First-principles data

Task: estimate the RPBE result for N grain-boundary diffusion in fcc Rh along the Σ5 (310)[001] symmetric tilt boundary (remark: the same calculation in r2SCAN missed its lab check).
Answer: energy of the substitutional N above the most stable state of N there 1.41 eV

Task: estimate the PBEsol result for diffusion of N along a Σ9 (114)[1-10] symmetrical tilt grain boundary in body-centred cubic W (remark: the same calculation in r2SCAN missed its lab check).
Answer: energy of the substitutional N above the most stable state of N there 1.17 eV and energy of the interstitial N above the most stable state of N there 0.00 eV